We ran DFT (r2SCAN) on interstitial H at the coincidence interface of C54 TiSi2(001) with N-terminated wurtzite AlN(000-1) (one solute atom per 0.79 nm², matched at 4:9 surface cells, rotated by 0.1°, AlN strained by 2.5% and 1.9%, with a the shortest axis and c the longest) (remark: not checked against measurements; an idealized interface, with no sites tried inside the AlN; on the faces it's nearly two separate defects; the conductor would break within itself first; the fracture surfaces are metastable) and found that its free-surface segregation energy from an interstitial site in bulk TiSi2 (negative if bound) (solute on the TiSi2 fracture surface) is -1.59 eV.